Calculations on the reaction C2H6* → 2 CH3* on Si-terminated MnP-type RhSi(011) (axes b < a < c) with RPBE//rev-vdW-DF2 (remark: not checked against measurements) yield a reaction energy (each species adsorbed separately) of -0.74 eV.
Calculations on SiHF<sub>3</sub> adsorbed at the Ni-terminated (100) face of δ-Ni<sub>2</sub>Si, with axes b < a < c with detailed balance with unit sticking on r²SCAN+rVV10//rev-vdW-DF2 (remark: the same calculation in rev-vdW-DF2 missed its lab check on binding energies; some starts fell apart, so it may be short-lived) yield a log10 of the desorption rate constant in s⁻¹ (200 °C) of 2.2, a log10 of the desorption rate constant in s⁻¹ (300 °C) of 4.6 and a log10 of the desorption rate constant in s⁻¹ (400 °C) of 6.3.
Calculations on a shorted MIM capacitor with a wurtzite Al<sub>0.67</sub>Sc<sub>0.33</sub>N(0001) dielectric and Al(111) electrodes (8 cation planes thick, ordered alloy with zigzag chains of the rarer cation, fcc Al strained to fit the film, abrupt single-domain model, with 1/3 F added for each outermost cation at its top interface, polarized toward the top interface) with RPBE on r²SCAN+rVV10 geometries (remark: the same calculation in HSE06 missed its lab check; an electrode reconstructed) yield an electron barrier (interface that the polarization points away from) of 0.66 eV, an electron barrier (interface that the polarization points toward) of 0.59 eV, a hole barrier (interface that the polarization points away from) of 2.21 eV and a hole barrier (interface that the polarization points toward) of 2.27 eV.
Calculations on an O atom (bonded to 2 In and 1 Ga; 2.81 Å from the defect) at an O vacancy holding two H (charge +2; as one H on metal and a hydroxyl; the missing O was bonded to 3 In and 1 Zn; nearest metals Zn at 1.8 Å, In at 2.1 Å, In at 2.4 Å, In at 2.4 Å and Ga at 3.8 Å) in amorphous oxide with a metal composition of In:Ga:Zn = 2:1:1 with LAK on r²SCAN geometries (remark: such values missed their lab check; a learned potential made the glass) yield a quadrupole coupling C_Q of ¹⁷O of 5.09 MHz.
With r²SCAN ΔSCF on r²SCAN+rVV10 geometries, we obtain for a Cl atom (bonded to Ti, and to Al of the surface; one of 2 alike) of intact adsorbed TiCl4 on bare Al(111) (coverage 0.91 per nm²) (remark: its lab check passed, but had no case like this) a core-level Cl 2p3/2 binding energy (from the Fermi level, calibrated to one measured line) of 198.82 eV.
Calculations on an O atom (of a hydroxyl; neighbours Zn at 2.10 Å (which has 5 O), In at 2.12 Å (6 O), In at 2.25 Å (6 O); H at 0.975 Å; 0.98 Å from the defect) at interstitial H (charge -1; as a hydroxyl; nearest metals Zn at 2.1 Å, Ga at 2.4 Å, In at 2.5 Å, Zn at 2.6 Å and Zn at 2.7 Å) in amorphous InGaZnO4 with HSE06 ΔSCF on r²SCAN geometries (remark: a learned potential made the glass; metals trap two of the electrons, and in HSE06 such forms are almost never as stable as charge +1; includes a lasting rearrangement of the glass; without the cell's charged background, about 0.2 eV higher per unit of positive charge) yield a core-level O 1s binding-energy shift (relative to its element's mean in the defect-free film) of 1.46 eV.
With DFT-HSE06, we obtain for self-trapped holes (a peroxide at charge +2) in amorphous Ga2O3 (on atoms within a few Å of an O site at the top of the valence band, originally bonded to Ga at 1.78 Å, Ga at 1.92 Å, Ga at 1.94 Å) (remark: a learned potential made the glass; not checked against measurements, and a related check on crystals missed; one site in one model) a transition level below conduction band (+2/0) of 2.23 eV and a transition level above valence band (+2/0) of 1.34 eV.
With optB88-vdW//rev-vdW-DF2, we obtain for the reaction TiI2* + H* → TiI* + HI* on Al-terminated Al3Ti(110) (remark: this method puts whole depositions too far uphill) a reaction energy (each species adsorbed separately) of 2.00 eV.
Calculations on sphalerite-type AlN with Hf occupying 6.25% of the cation sublattice and compensating vacancies occupying 2.08% of it (stress-free, one quasi-random Al44Hf3N48 cell) with DFT-r2SCAN (remark: not checked against measurements) yield an energy relative to the wurtzite phase of 63.1 meV per formula unit.
Calculations on the reaction Co(cyclo[CCHCHCHCH])(CO)2* → Co(CO)2* + cyclo[CCHCHCHCH]* on Co/Si-terminated CoSi(100) with r²SCAN+rVV10//rev-vdW-DF2 (remark: the same calculation in rev-vdW-DF2 missed its lab check; the energy of spin polarization is rev-vdW-DF2's; the barrier may be far too high, as the path may not begin at the reactant's lowest pose; only an estimate, as no saddle converged; the slab's lower magnetic state isn't used) yield an activation barrier from the adsorbed reactant of 1.15 eV.
With PBE0-D3(BJ)//ωB97X-D3(BJ), we obtain for gaseous GaH(NH2)2 (name: diamidohydridogallium) (remark: not checked against measurements; the ion is at best metastable) an adiabatic electron affinity of -0.26 eV and an anion vertical detachment energy of 0.55 eV.
With DFT-r2SCAN, we obtain for an H atom (neighbours In at 1.79 Å (which has 5 O), In at 2.13 Å (3 O), In at 2.30 Å (6 O); nearest O at 2.56 and 2.64 Å) at an O vacancy holding one H (charge -1; as H on metal; the missing O was bonded to 3 In; nearest metals In at 1.7 Å, In at 2.1 Å, In at 2.3 Å, Ga at 3.0 Å and Zn at 3.1 Å) in amorphous oxide with a metal composition of In:Ga:Zn = 4:2:3 (remark: such values missed their lab check, which had only other elements; a learned potential made the glass; it may ionize in a larger cell; metals trap two of the electrons, and in HSE06 such forms are almost never as stable as charge +1) a quadrupole coupling C_Q of ²H of 0.056 MHz and a field-gradient asymmetry η of 0.35.
Calculations on Ge substituting for Hf in ordered Hf<sub>0.5</sub>Zr<sub>0.5</sub>O<sub>2</sub> [Pc] (polar orthorhombic phase, Hf and Zr in alternate (001) planes, charge -1, spin 1/2, about C1 symmetry, nucleus: O with 2 Zr at 2.12 to 2.19 Å, 1 Hf at 2.20 Å and 1 Ge at 2.31 Å, 2.31 Å from the atom with the most spin) with DFT-HSE06 (remark: this charge is never the stable one) yield an isotropic ¹⁷O hyperfine coupling a of -76.7 MHz, an axial ¹⁷O hyperfine coupling b (A∥ = a + 2b) of -12.9 MHz, a quadrupole coupling eQVzz/h of ¹⁷O of 1.06 MHz, a field-gradient asymmetry η of 0.46, a net spin on the atom (in its Voronoi cell) of 0.090 electrons and a net s spin on the atom (in its PAW sphere) of 0.009 electrons.
With PBEsol on r²SCAN+rVV10 geometries, we obtain for an unsupported 12-cation-layer (001) slab cleaved from ferroelectric o-HfO<sub>2</sub> (Pca21) (polar axis c, 1×2 cell, with 1 × (O²⁻ added on the positive face and O²⁻ taken off on the negative face) per 52 Å² cell) (remark: not checked against measurements; rough, as the bare film leaves this phase) an energy change from the bare film (per pair of charges put on the faces, negative if favorable) of 1.796 eV.
Calculations on Cu substituting for Ga in wurtzite gallium(III) nitride (charge -1, 1 unpaired electron) with DFT-PBEsol (remark: sensitive to a small gap between the defect's levels) yield a stretching force constant between Cu and N (the nearest N) of 4.7 eV/Å², a stretching force constant between Cu and N (the 2nd nearest N) of 3.9 eV/Å² and a stretching force constant between Cu and N (the 3rd to 4th nearest N) of 3.3 eV/Å².
With B2GP-PLYP-D3(BJ)//ωB97X-D3(BJ), we obtain for dissociative electron attachment to gas-phase Si(NCO) giving Si⁻ + NCO (remark: not checked against measurements) a thermochemical threshold energy at 0 K of 3.51 eV.
With rev-vdW-DF2, we obtain for CH<sub>2</sub>N(a) → CH<sub>2</sub>(a) + N(a) on the Mo(110) facet (remark: not checked against measurements) a reaction energy (each species adsorbed separately) of -0.56 eV.
Calculations on the aqueous conversion of [Cu(NH3)(H2O)4]²⁺ (square pyramidal, doublet) to [Cu(NH3)(H2O)5]²⁺ (octahedral, doublet) (balanced by liquid water) with LC-ωPBE-D3(BJ)/SMD//B3LYP-D4 with no outer waters (remark: not checked against measurements) yield a standard Gibbs energy change at 25 °C of 2.0 kJ/mol.
With r²SCAN ΔSCF on HSE06 geometries, we obtain for a Si atom (bonded to 4 Si at 2.32 to 2.38 Å; 1.8 Å into the Si from the Si/SiO2 interface at the channel's lower face) in a stack of HfO<sub>2</sub>/SiO<sub>2</sub> bilayer on (001) silicon (remark: atoms' shifts narrowly missed their lab check; one small model of the interface; the frozen core made Si's shifts 12% too large in test molecules) a core-level Si 2p binding-energy shift (relative to the mean line inside the Si) of -0.18 eV.
With r²SCAN+rVV10, we obtain for vacancy-compensated Gd-doped Pca2₁ ZrO<sub>2</sub>, Gd on 6.25% of cation sites and vacancies on 1.56% of O sites (stress-free, one quasi-random Zr30Gd2O63 cell) a mean Born effective charge of Gd of 4.06 e, a mean Born effective charge of Zr of 5.35 e and a mean Born effective charge of O of -2.68 e.
Calculations on an O atom (bonded to 2 Si at 1.63 to 1.64 Å with an angle of 133°; 2.5 Å from the defect's centre; 2.8 Å into the amorphous SiO2 from the interface) at an O vacancy (charge 0; 2.6 Å into the amorphous SiO2 from the interface) in a stack of SiO2 on Si(001) under 1.5% biaxial tension with HSE06 ΔSCF (remark: atoms' shifts narrowly missed their lab check; one small model of the interface) yield a core-level O 1s binding-energy shift (relative to the mean line inside the amorphous SiO2 without the defect) of -0.51 eV.
Calculations on diffusion of interstitial Co in 4H-silicon carbide (path: the lowest for long-range travel within one plane, charge +1) with DFT-HSE06 (remark: not checked against measurements) yield a migration barrier of 2.27 eV and a migration volume (positive if pressure raises the barrier) of 6.1 Å³.
With DFT (LDA), we obtain for polar orthorhombic (space group No. 29) ZrO<sub>2</sub> with Sn on 6.25% of cation sites and uncompensated V_O on 3.12% of the O sublattice (stress-free, one quasi-random Zr30Sn2O62 cell, uniform polarization reversal with the polar and spacer layers swapping roles) (remark: not checked against measurements) a switching barrier of 54.1 meV per formula unit, an energy of the reversed state relative to the start, with the dopants left in place of 44.9 meV per formula unit and a spontaneous polarization (half the charge switched along c) of 51.4 μC/cm².
Calculations on adsorbed CH<sub>3</sub>OH on the Si-terminated (011) facet of IrSi (axes chosen so that b < a < c) with optB88-vdW//rev-vdW-DF2 (remark: the same calculation in rev-vdW-DF2 missed its lab check) yield an adsorption energy (negative if bound) of -0.95 eV and a formation energy (against CH4(g), H2O(g) and H2(g)) of 0.20 eV.